Calculated properties

rev-vdW-DF2 run on Si(100)-(2×1):H,OH (one of each per dimer, OH at the same end of every dimer in a row), band of the symmetric C-H stretch of CH3 bonded to Si (3 modes per cell) at the reacting site after the step O-H* + SiMe3(NMe2) → O-SiMe3* + HNMe2, 1.2 nm² cell (remark: the product may have lower forms) finished: mean length of the bonds involved in the stretch = 1.103 angstrom
r2SCAN+rVV10 run on α-cristobalite SiO2(101) surface with 4.9 single silanol groups per nm², band of the Si-O stretch of O bonded to Hf and Si (mixed with the Hf-O stretch of O bonded to Hf and Si; one mode per cell) at the reacting site before the step Hf-O-H* + SiCl4 → Hf-O-SiCl3* + HCl (earlier: HfCl4 binds at O-H and loses Cl as HCl, then H2O replaces the grafted group's Cl with OH, releasing HCl (three times)), 1.6 nm² cell finished: mean length of the bonds involved in the stretch = 1.608 angstrom, longitudinal interatomic force constant (Cartesian IFC) of the bond = 26.6 eV/Å², portion of the band attributable to the stated motion = 50 %
r2SCAN+rVV10 run on β-Si3N4(0001) with 6.0 NH2/nm² and 6.0 NH/nm², band of the symmetric N-H stretch of NH2 bonded to Hf and Si (one mode per cell) at the reacting site after the step N-H* + Hf(NMe2)4 → N-Hf(NMe2)3* + HNMe2, 1.5 nm² cell (remark: the product may have lower forms) finished: mean length of the bonds involved in the stretch = 1.017 angstrom, longitudinal interatomic force constant (Cartesian IFC) of the bond = 39.7 eV/Å²
PBEsol run on Ge(100)-(2×1), with one OH and one H on each dimer, and every OH on the same side of the row, band of the antisymmetric Hf-Cl stretch of Cl bonded to Hf (one mode per cell) at the reacting site after the step O-H* + HfCl4 → O-HfCl3* + HCl, 1.3 nm² cell (remark: the product may have lower forms) finished: mean length of the bonds involved in the stretch = 2.404 angstrom
r2SCAN+rVV10 run on bare monoclinic HfO2(-111), band of the symmetric Si-C stretch of CH3 bonded to Si (one mode per cell) at the reacting site after the step SiMe3(NMe2) → SiMe3* + NMe2*, 1.3 nm² cell (remark: the product may have lower forms) finished: mean length of the bonds involved in the stretch = 1.866 angstrom, longitudinal interatomic force constant (Cartesian IFC) of the bond = 14.8 eV/Å²
r2SCAN+rVV10 run on Ru(0001) with no preadsorbed species, band of the antisymmetric N-H stretch of NH2 bonded to two Ru (one mode per cell) at the reacting site after the step NH3 → NH2* + H* (NH3 dissociates at a bond to H), 1.0 nm² cell (remark: the product may have lower forms) finished: mean length of the bonds involved in the stretch = 1.017 angstrom, longitudinal interatomic force constant (Cartesian IFC) of the bond = 39.7 eV/Å²
PBEsol run on AlN(10-10), with one NH2 on each top Al and one H on each top N, band of the Al-N stretch of NH2 bonded to Al (mixed with the motion of the slab's own bonds; one mode per cell) at the reacting site after the step N-H* + SiMe3(NMe2) → N-SiMe3* + HNMe2, 0.9 nm² cell (remark: the product may have lower forms) finished: mean length of the bonds involved in the stretch = 1.840 angstrom